Calculated properties

According to LAK, O substituting for Cl in Cs2LiInCl6 (Fm-3m) (16.7% O) has a computed max. energy gap near E_F of 3.737 eV and a computed energy gap between occupied and unoccupied states of 0.000 eV.

At the HSE06@PBE level, ordered YTa₀.₅Nb₀.₅O₄ (C2, monoclinic) shows a computed max. energy gap near E_F of 5.682 eV and a computed energy gap between occupied and unoccupied states of 5.682 eV.

According to HSE06@PBE, Cl incorporated on the O sublattice (site 3 of 3) in a sheet of SbAsO₄ (1/16 substitution) has a computed max. energy gap near E_F of 1.717 eV, a computed energy gap between occupied and unoccupied states of 1.610 eV, a total spin magnetic moment of the cell of 1 μ_B and a highest spin moment of any atom of 0.213 μ_B.

Experiment gives CdTe (phase not stated) a band gap of 1.44 eV (300 K, direct; zincblende and wurtzite not distinguished). At the HSE level, CdTe (cadmium(II) telluride) (P3m1, trigonal) shows a computed max. energy gap near E_F of 1.662 eV and a computed energy gap between occupied and unoccupied states of 1.662 eV.